bare Ru(0001) slab, MoCl5 adsorbed on a full inhibitor layer of butanal (bound by butanal → C4H7O* + ½ H2; 3.8 per nm²), less one molecule per cell,, 1.57 nm² cell, gas at 10 Pa by transition-state theory on optB88-vdW//r2SCAN+rVV10 (remark: not checked against measurements; the inhibitors move aside, over an unknown barrier; with estimated vibrations) -> common logarithm of the fraction of sites occupied by the intact molecule at equilibrium at 400 °C, disregarding reactions 0.0
a-TiO$_2$ slab with 4.1 surface OH per nm², tetrakis(dimethylamido)hafnium adsorbed on a full inhibitor layer of butylphosphonic acid (bound by BuPO3H2 + OH* → PC4H10O3* + H2O; 3.4 per nm²), 1.46 nm² cell, gas at 10 Pa by transition-state theory on HSE06-D3(BJ)//r2SCAN+rVV10 (remark: not checked against measurements; one patch of a glass that a learned potential made; with estimated vibrations) -> common logarithm of the fraction of sites occupied by the intact molecule at equilibrium at 250 °C, disregarding reactions -5.9
amorphous Ta2O5 with 4.7 OH per nm², tricarbonyl(trimethylenemethane)ruthenium adsorbed on a full inhibitor layer of trimethoxy(propyl)silane (bound by Si(nPr)(OMe)3 + H* → SiC5H13O2* + CH4O; 1.6 per nm²), 1.27 nm² cell, gas at 10 Pa by transition-state theory on rev-vdW-DF2//r2SCAN+rVV10 (remark: not checked against measurements; one patch of a glass that a learned potential made; the slab has a lower form; with estimated vibrations) -> common logarithm of the fraction of sites occupied by the intact molecule at equilibrium at 250 °C, disregarding reactions -8.5
model native oxide of Mo: a-MoO$_3$, 4.1 OH nm⁻², MoCl5 adsorbed on a full inhibitor layer of butanethiol (bound by BuSH + OH* → C4H9S* + H2O; 4.1 per nm²), less one molecule per cell,, 1.46 nm² cell, gas at 10 Pa by transition-state theory on optB88-vdW//r2SCAN+rVV10 (remark: not checked against measurements; one patch of a glass that a learned potential made; with estimated vibrations) -> common logarithm of the fraction of sites occupied by the intact molecule at equilibrium at 400 °C, disregarding reactions -6.0
amorphous Si3N4 with 4.3 NH2 and 4.3 NH per nm², H2O adsorbed on a full inhibitor layer of hexafluoroacetylacetone (enol) (bound by Hhfac + NH2* → C5HO2F6* + NH3; 1.7 per nm²), 1.16 nm² cell, gas at 10 Pa by transition-state theory on HSE06-D3(BJ)//r2SCAN+rVV10 (remark: r2SCAN+rVV10 missed its lab check on layers' densities and losses; one patch of a glass that a learned potential made; the slab has a lower form) -> common logarithm of the fraction of sites occupied by the intact molecule at equilibrium at 250 °C, disregarding reactions -8.7
TiN(100) (clean surface), tricarbonyl(1,3-cyclohexadiene)ruthenium adsorbed on a full inhibitor layer of acetic acid (bound by AcOH → C2H3O2* + ½ H2; 5.6 per nm²), 1.78 nm² cell, gas at 10 Pa by transition-state theory on r2SCAN+rVV10 (remark: not checked against measurements; its electronic state is in doubt; with estimated vibrations) -> common logarithm of the fraction of sites occupied by the intact molecule at equilibrium at 250 °C, disregarding reactions -10.8
a-Al$_2$O$_3$ slab with 7.2 surface OH per nm², 1,2-ethanedithiol adsorbed, 1.11 nm² cell, gas at 10 Pa by transition-state theory on r2SCAN+rVV10 (remark: not checked against measurements; one patch of a glass that a learned potential made; the slab has a lower form) -> common logarithm of the fraction of sites occupied by the intact molecule at equilibrium at 250 °C, disregarding reactions -4.5
amorphous SiO2 with 4.1 OH per nm², diethyl sulfide adsorbed, 1.45 nm² cell, gas at 10 Pa by transition-state theory on ωB97M-V//r2SCAN+rVV10 (remark: not checked against measurements; one patch of a glass that a learned potential made; the slab has a lower form) -> common logarithm of the fraction of sites occupied by the intact molecule at equilibrium at 250 °C, disregarding reactions -3.5